r²SCAN with HSE06 band edges run on 4H-carborundum, substitutional Ti impurity at the C site, at the 2b Wyckoff position with 4 Si nearest neighbours, average distance 1.88 Å (remark: less sure for a partly filled d or f shell; the host's gap may be too narrow; this method missed its lab check) finished: charge-state transition level (2+/+) referenced to the VBM = 1.64 eV, charge-state transition level (2+/+) under the CBM = 1.50 eV, charge-state transition level (+/0) referenced to the VBM = 2.61 eV, charge-state transition level (+/0) under the CBM = 0.52 eV [experiment: SiC (4H, P63mc): defect level below the conduction band = 0.17 eV (for Ti, donor, deeper of two levels), defect level below the conduction band = 0.17 eV (for Ti, donor)]
hybrid DFT (HSE06) run on hafnium zirconate [#7], O self-interstitial, ordered alloy, lowest-energy configuration for each charge state (remark: not checked against measurements) finished: charge-state transition level (0/2-) referenced to the VBM = 2.33 eV, d(ET − EV)/dp, 0/-2 level = 1 meV/GPa, pressure dependence of the (0/-2) level depth below EC, d(EC − ET)/dP = 9 meV/GPa
r²SCAN+rVV10 with spin–orbit coupling run on Si vacancy in freestanding monolayer MoSi₂N₄ (remark: an unsure charge correction; such values missed their lab check) finished: charge-state transition level (-/2-) referenced to the VBM = 1.01 eV, charge-state transition level (-/2-) under the CBM = 0.90 eV, (-1/-2) transition level referenced to vacuum = -4.47 eV
hybrid DFT (HSE06) run on indium monophosphide, substitutional O impurity at the P site complexed with a substitutional O impurity at the P site, charge-state-specific ground-state geometry finished: charge-state transition level (2+/0) referenced to the VBM = 0.66 eV, d(ET − EV)/dp, +2/0 level = -48 meV/GPa, pressure dependence of the (+2/0) level depth below EC, d(EC − ET)/dP = 137 meV/GPa
r²SCAN with HSE06 band edges run on CuAu-I AlAs₂Ga, Ti interstitial, ordered alloy (remark: a lower state may be missing; less sure for a partly filled d or f shell) finished: charge-state transition level (2+/+) referenced to the VBM = 0.55 eV, charge-state transition level (2+/+) under the CBM = 1.29 eV
HSE06 + a hydrogenic model with r²SCAN's band mass run on diamond-cubic Ge [Fd-3m], P on Ge's site (remark: an unsure finite-size correction; spin-orbit coupling matters here, and is left out; too shallow, from the light mass at Γ; not converged with the cell's size; this method missed its lab check) finished: charge-state transition level (+/0) referenced to the VBM = 0.76 eV, charge-state transition level (+/0) under the CBM = 0.00 eV [experiment: Ge (Fd-3m): defect level below the conduction band = 0.0126 eV (for P, donor); Ge (diamond, Fd-3m): defect level below the conduction band = 0.012 eV (for P, donor)]
hybrid DFT (HSE06) run on 1T-hafnium(IV) sulfide, W interstitial (remark: a lower state may be missing; spin-orbit coupling matters here, and is left out; a less sure level; less sure for a partly filled d or f shell; this method missed its lab check) finished: charge-state transition level (3+/2+) referenced to the VBM = 0.89 eV, charge-state transition level (3+/2+) under the CBM = 0.95 eV
dielectric-dependent range-separated hybrid r²SCAN run on Sb adsorbed on free-standing single-layer h-BN (remark: such values missed their lab check) finished: charge-state transition level (+/0) referenced to the VBM = 1.71 eV, (+1/0) transition level referenced to vacuum = -6.13 eV, charge-state transition level (0/-) referenced to the VBM = 6.28 eV, (0/-1) transition level referenced to vacuum = -1.56 eV
G0W0@r²SCAN + r²SCAN relaxation energies run on B-tantalum(V) oxide, substitutional C impurity at the O site, occupying 8f with 2 Ta neighbours at an average 1.92 Å (remark: the host's gap is unsure; not converged with the cell's size; not checked against measurements) finished: charge-state transition level (2+/+) referenced to the VBM = 3.40 eV
r²SCAN with HSE06 band edges run on wurtzite BeO [P63mc], Ta on Be's site (remark: spin-orbit coupling matters here, and is left out; less sure for a partly filled d or f shell; the host's gap may be too narrow) finished: charge-state transition level (+/0) referenced to the VBM = 6.82 eV, charge-state transition level (+/0) under the CBM = 2.74 eV, charge-state transition level (0/-) referenced to the VBM = 7.57 eV, charge-state transition level (0/-) under the CBM = 1.99 eV
r²SCAN with HSE06 band edges run on beta-gallia, Au interstitial (remark: a lower state may be missing; spin-orbit coupling matters here, and is left out; less sure for a partly filled d or f shell; an unsure finite-size correction; the host's gap may be too narrow) finished: charge-state transition level (3+/+) referenced to the VBM = 1.18 eV, charge-state transition level (3+/+) under the CBM = 3.02 eV
DD-RSH-CAM run on baddeleyite (zirconium oxide), W interstitial (remark: a lower state may be missing; spin-orbit coupling matters here, and is left out; less sure for a partly filled d or f shell; this method missed its lab check) finished: charge-state transition level (5+/3+) referenced to the VBM = 2.88 eV, charge-state transition level (5+/3+) under the CBM = 3.41 eV, charge-state transition level (3+/2+) referenced to the VBM = 3.88 eV, charge-state transition level (3+/2+) under the CBM = 2.40 eV, charge-state transition level (2+/+) referenced to the VBM = 4.46 eV, charge-state transition level (2+/+) under the CBM = 1.83 eV
hybrid DFT (HSE06) run on gallium monophosphide, Ta interstitial (remark: a lower state may be missing; spin-orbit coupling matters here, and is left out; less sure for a partly filled d or f shell; this method missed its lab check) finished: charge-state transition level (2+/+) referenced to the VBM = 1.01 eV, charge-state transition level (2+/+) under the CBM = 1.25 eV, charge-state transition level (+/0) referenced to the VBM = 1.47 eV, charge-state transition level (+/0) under the CBM = 0.79 eV, charge-state transition level (0/-) referenced to the VBM = 1.94 eV, charge-state transition level (0/-) under the CBM = 0.32 eV
r²SCAN+rVV10 run on Al adatom on a freestanding 1T-phase ZrS₂ monolayer (remark: a shallow level, mostly set by the cell's size; depends on the cell's size; such values missed their lab check) finished: charge-state transition level (+/0) referenced to the VBM = 1.32 eV, charge-state transition level (+/0) under the CBM = 0.22 eV, (+1/0) transition level referenced to vacuum = -5.48 eV
r²SCAN+rVV10 with spin–orbit coupling run on free-standing 2H-WTe₂ monolayer with an Te interstitial inside the layer (remark: such values missed their lab check) finished: charge-state transition level (2+/+) referenced to the VBM = -0.50 eV, charge-state transition level (2+/+) under the CBM = 1.36 eV, (+2/+1) transition level referenced to vacuum = -5.09 eV
r²SCAN+rVV10 run on Na_W defect in a free-standing 2H-WS₂ monolayer (remark: such values missed their lab check) finished: charge-state transition level (+/0) referenced to the VBM = 0.08 eV, charge-state transition level (+/0) under the CBM = 1.89 eV, (+1/0) transition level referenced to vacuum = -5.87 eV, charge-state transition level (0/-) referenced to the VBM = 1.00 eV, charge-state transition level (0/-) under the CBM = 0.98 eV, (0/-1) transition level referenced to vacuum = -4.95 eV
hybrid DFT (HSE06) run on one N atom replacing one O atom in a-InGaZnO₄ at a reduced density of 4.75 g/cm³, on the oxygen site formerly bound to gallium at 1.88 Å, zinc at 2.01 Å and indium at 2.26 and 2.45 Å (remark: a learned potential made the glass; not checked against measurements, and a related check on crystals missed; one site in one model) finished: charge-state transition level (+/-) referenced to the VBM = 1.79 eV
DD-r²SCAN run on beta-Si3N4 [P63/m], B on Si's site next to interstitial H, net spin 0 μB at charge 0 and 1 μB at charge -1, in a metastable form at charge -1 (remark: it has rearranged away from the named sites; one charge is never the lowest (negative U)) finished: charge-state transition level (0/-) referenced to the VBM = 5.71 eV, charge-state transition level (0/-) under the CBM = 1.25 eV
hybrid DFT (HSE06) run on HfO2 [Pca21], C on Hf's site (remark: a charge may not be stable; the host's gap may be too narrow) finished: charge-state transition level (2-/3-) referenced to the VBM = 5.10 eV, charge-state transition level (2-/3-) under the CBM = 0.98 eV, charge-state transition level (3-/4-) referenced to the VBM = 5.14 eV, charge-state transition level (3-/4-) under the CBM = 0.93 eV
r²SCAN+rVV10 run on freestanding 2H-WSe₂ (monolayer, 2% biaxial compressive strain) with one W interstitial inside the sheet (remark: the same atoms are lower as another defect; such values missed their lab check) finished: charge-state transition level (0/-) referenced to the VBM = 1.88 eV, charge-state transition level (0/-) under the CBM = -0.12 eV, (0/-1) transition level referenced to vacuum = -3.38 eV, charge-state transition level (-/2-) referenced to the VBM = 2.35 eV, charge-state transition level (-/2-) under the CBM = -0.59 eV, (-1/-2) transition level referenced to vacuum = -2.91 eV
hybrid DFT (HSE06) run on interstitial O in amorphous In-Zn-O with an In/Zn atomic ratio of 5/1, site optimized at q = 0 to a peroxide unit, with In neighbors 2.11 and 2.17 Å from one O and 2.12 and 2.16 Å from the other (remark: a learned potential made the glass; not checked against measurements, and a related check on crystals missed; one site in one model; includes a lasting rearrangement of the glass) finished: charge-state transition level (0/2-) referenced to the VBM = 1.59 eV
DFT (r2SCAN) run on interstitial O in a non-crystalline In-Ga-Zn mixed oxide (In:Ga:Zn = 10:1:1 by moles of metal), where, in charge state 0, a peroxide bond joins an O lying 2.23 and 2.25 Å from two In atoms to an O lying 1.97 Å from Zn and 2.26 and 2.41 Å from two In atoms (remark: a learned potential made the glass; not checked against measurements, and a related check on crystals missed; one site in one model) finished: charge-state transition level (0/2-) referenced to the VBM = 0.75 eV
DD-PBE0 on r²SCAN geometries run on extra Ga atom in hydrogenated amorphous silicon carbide (SiC:H) with 42% H, averaged over cells with only the lowest-energy site of each counted (remark: not checked against measurements; the glass is a bond-switching model) finished: charge-state transition level (+/0) referenced to the VBM = 2.04 eV
rev-vdW-DF2 run on C on S's site in free-standing monolayer MoS2 (2H) under 2% biaxial tension (remark: such values missed their lab check) finished: charge-state transition level (0/-) referenced to the VBM = 1.23 eV, charge-state transition level (0/-) under the CBM = 0.08 eV, (0/-1) transition level referenced to vacuum = -4.83 eV
hybrid DFT (HSE06) run on Cu on Sn's site in free-standing monolayer 1T-SnS2 (remark: such values missed their lab check) finished: charge-state transition level (0/-) referenced to the VBM = 1.48 eV, charge-state transition level (0/-) under the CBM = 1.04 eV, (0/-1) transition level referenced to vacuum = -5.96 eV, charge-state transition level (-/2-) referenced to the VBM = 2.42 eV, charge-state transition level (-/2-) under the CBM = 0.11 eV, (-1/-2) transition level referenced to vacuum = -5.02 eV
DFT (r2SCAN) run on iridium interstitial in amorphous HfSiO₄, averaged over cells with only the lowest-energy site of each counted (remark: not checked against measurements; a learned potential made the glass) finished: charge-state transition level (3+/2+) referenced to the VBM = 1.28 eV, charge-state transition level (2+/+) referenced to the VBM = 1.62 eV, charge-state transition level (+/0) referenced to the VBM = 2.55 eV, charge-state transition level (0/-) referenced to the VBM = 2.67 eV
G0W0@r²SCAN + r²SCAN relaxation energies run on zircon-type ZrSiO₄, Ar interstitial (remark: the carriers may be the host's own; a lower state may be missing; the guest may have taken a host atom's site; the host's gap may be too narrow; the carriers probably lie mostly on the host's atoms; not converged with the cell's size; not checked against measurements) finished: charge-state transition level (2+/0) referenced to the VBM = 1.85 eV
HSE06 on r²SCAN geometries run on interstitial Ga atom in amorphous SiOC with 9% C and no H, averaged over cells with only the lowest-energy site of each counted (remark: not checked against measurements; the glass is a bond-switching model; charge or spin leaves the guest in some cells) finished: charge-state transition level (3+/2+) referenced to the VBM = 0.59 eV, charge-state transition level (2+/+) referenced to the VBM = 0.83 eV
hybrid DFT (HSE06) run on bixbyite indium sesquioxide [#206], substitutional Se impurity at the O site (remark: the host's gap may be too narrow) finished: charge-state transition level (4+/2+) referenced to the VBM = 1.13 eV, charge-state transition level (4+/2+) under the CBM = 1.48 eV, charge-state transition level (2+/0) referenced to the VBM = 1.68 eV, charge-state transition level (2+/0) under the CBM = 0.93 eV
r²SCAN+rVV10 with HSE06 band edges run on zinc-blende InAs [F-43m], interstitial Fe (remark: a lower state may be missing; spin-orbit coupling matters here, and is left out; less sure for a partly filled d or f shell; this method missed its lab check) finished: charge-state transition level (2+/+) referenced to the VBM = 0.41 eV, charge-state transition level (2+/+) under the CBM = 0.02 eV
r²SCAN with HSE06 band edges run on Dy2O3 [Ia-3], interstitial B (remark: a lower state may be missing; the host's gap may be too narrow; 4f levels left out) finished: charge-state transition level (+/0) referenced to the VBM = 4.51 eV, charge-state transition level (+/0) under the CBM = 0.94 eV, charge-state transition level (0/-) referenced to the VBM = 4.91 eV, charge-state transition level (0/-) under the CBM = 0.54 eV
DFT (r2SCAN) run on elemental silicon, substitutional Pt impurity, μ_tot(q = +1) = 1 μB, μ_tot(q = 0) = 0 μB (remark: the spin is unsure; this method missed its lab check) finished: charge-state transition level (+/0) referenced to the VBM = 0.21 eV, charge-state transition level (+/0) under the CBM = 0.56 eV [experiment: Si (Fd-3m): defect level above the valence band = 0.33 eV (single crystal, for Pt, donor, 0/+, substitutional, DLTS), defect level below the conduction band = 0.85 eV (for Pt, donor, substitutional)]